Simulation summary

- Al(N(CH₃)₂)Cl₂ on the Al/Ir-terminated IrAl(110) surface: rev-vdW-DF2 d_min(Al–Ir), adsorbate Al to surface Ir 2.46 angstrom, d_min(Al_ads-Al_surf) 2.83 angstrom, d_min(N–Al), adsorbate N to surface Al 2.02 angstrom, d_min(Cl–Ir), adsorbate Cl to surface Ir 2.58 angstrom, internal Al-N bond length of the adsorbate 1.95 angstrom, internal C-N bond length of the adsorbate 1.48 angstrom